Within DFT (r2SCAN), Ca4HoO10B3 (space group Cm, #8) (absolute temperature 300 K) is found to have a lattice thermal conductivity without isotope scattering of 1.9 W/(m K) and an anharmonic phonon line width in % of frequency (heat-capacity-weighted average) of 4.2.